formula & space group & expt. & functional & crystallographic density D$_{x}$ [g cm⁻³] & formation energy with respect to competing phases [meV per atom] & cohesive energy per atom [eV atom⁻¹] \\
\hline
AlN & F-43m & AlN (P63mc): cohesive energy 267 kcal/mol (four-coordinate structure); AlN (cph, P63mc): density 3.27 g/cm³ (from lattice parameter) & r2SCAN+rVV10 & 3.27 & 25 & 5.92 \\